{"formula": "weberite-type Na2NiAlF7", "case": "+2.4% [100]/[001] shear strain", "xc": "SevenNet-0 (machine-learned potential)", "energy relative to the unstrained structure [meV atom⁻¹]": 0.614, "shearing stress [GPa]": 0.669}
{"formula": "LiKBr2", "sg": "P4/mmm", "xc": "GGA-PBE", "cell volume per atom [Å³ per atom]": 27.4}